First-principles data

With PBE+D3(BJ), we obtain for MoSeTe [P6_3mc, #186] ((0001) in-plane biaxial strain of +1%) (remark: without LO-TO splitting) a highest-frequency Γ mode without LO–TO splitting of 319 1/cm.
Calculations on Li4AgBr5 [R-3m, #166] with PET-MAD-S 1.6 (machine-learned potential) (remark: without LO-TO splitting) yield a highest-frequency Γ mode without LO–TO splitting of 350 1/cm.
With PET-OMAD-S (machine-learned potential), we obtain for Lu3CuS3Te2 [P-62m, #189] (remark: without LO-TO splitting) a highest-frequency Γ mode without LO–TO splitting of 376 1/cm.
With PBE+D3(BJ), we obtain for 1T-IrTe2 ((0001) in-plane biaxial strain of +3%) (remark: without LO-TO splitting) a highest-frequency Γ mode without LO–TO splitting of 169 1/cm.